Calculated properties

## Ag2AsOF5 (space group Imm2), -2% (001) biaxial strain
DD-RSH-CAM results
remark: doubtful: the result may have an error that comes from the set-up or the analysis
optical absorption threshold at 10 per micron: 8.433 eV

## AuSbSn (space group R-3m)
BEEF-vdW results
average volume per atom: 28.3 Å³/atom